Simulation summary

When polar orthorhombic (Pca2_1) ZrO2, Y on 12.5% of cation sites, Ti on 6.25% of cation sites, compensating O vacancies on 3.12% of O sites (cell relaxed to zero stress, single Zr26Y4Ti2O62 SQS, all units switched together through Pbcm, oxygen penetrating the cation planes) is calculated with LDA (remark: not checked against measurements; the polar phase is strongly distorted), the polarization switching barrier is 141.5 meV per formula unit, the energy of the switched state referenced to the as-built state, dopants staying on the same sites is 39.6 meV per formula unit and the half of the polarisation reversal 2P_s along the c-axis is 71.9 μC/cm2.